crystal  system  functional  min. Al-Mo interatomic distance, d_min [Å]  Bader-analysis charge state of the aluminum solute (negative = electrons gained) [e]  solute-induced expansion normal to the boundary (relative to the clean boundary) [Å]
Al at the Σ13 (431)[-111] symmetric tilt grain boundary in bcc Mo  substituting for Mo, 0.99 solute atoms per nm²  r2SCAN  2.53  1.03  -0.02